Within HISS, Cr substituting for Pt in a sheet of MnPt3O8 (1 in 9) is found to have an electron affinity (EA) of 6.7 eV.
Within HISS+SOC, a (100)-oriented ordered Cd0.25Hg0.5Zn0.25S surface in I-42m, no. 121 (t_film = 14.3 Å) is found to have an electron affinity (EA) of 5.4 eV.
Within LDA, a (010)-oriented Sr3SiCl2 surface in Immm, no. 71 (t_film = 13.2 Å) is found to have an electron affinity (EA) of 2.0 eV.
Within HISS, a (001)-oriented Na5GaGe2 surface in P2_1/m, no. 11 (t_film = 8.1 Å) is found to have an electron affinity (EA) of 2.1 eV.
The (11-20) surface of K2Na2HgAs2 in R-3m (10.6 Å film) was studied in PBEsol, where its electron affinity (EA) equals 2.6 eV.
Within AM05, the (010) surface of AgIn2Te3I in Cm (8.9 Å film) is found to have an electron affinity (EA) of 4.0 eV.
The (0001) surface of hexagonal Gd2O3 in P-3m1 (17.5 Å film) was studied in PBEsol, where its electron affinity (EA) equals 2.9 eV. Experimentally, Gd2O3 (Ia-3) has an electron affinity of 2.5 eV.
Within optB86b-vdW, a (001) slab of germanium ditelluride (around 12 angstroms thick, outermost tellurium swapped out for sulfur) is found to have an electron affinity (EA) of 4.9 eV.
The (11-20) surface of KAsSeO6 in P312 (4.8 Å film) was studied in HSE06, where its electron affinity (EA) equals 3.1 eV.
Within r²SCAN, a (100)-oriented ordered GaP0.8Sb0.2 surface in I-4, no. 82 (t_film = 8.8 Å) is found to have an electron affinity (EA) of 3.6 eV.
Within PBEsol, the (100) surface of Zn2NBr in Pna21 (12.4 Å film) is found to have an electron affinity (EA) of 4.1 eV.
Within LAK, a (110)-oriented lithium aluminum selenide surface in I-42d, no. 122 (t_film = 10.3 Å) is found to have an electron affinity (EA) of 3.1 eV.
The (100) surface of RbMgMnCl6 in C2 (9.8 Å film) was studied in HSE06, where its electron affinity (EA) equals 6.1 eV.
A sheet of CuSe2Cl in P21/c (5 layers) was studied in r²SCAN+D3(BJ)-ATM, where its electron affinity (EA) equals 5.0 eV.
a (100)-oriented YWN3 surface in Ama2, no. 40 (t_film = 5.6 Å) was studied in PBEsol, where its electron affinity (EA) equals 2.7 eV.
a (10-10)-oriented K4ZnSb2 surface in R-3m, no. 166 (t_film = 5.1 Å) was studied in HSE06, where its electron affinity (EA) equals 1.5 eV.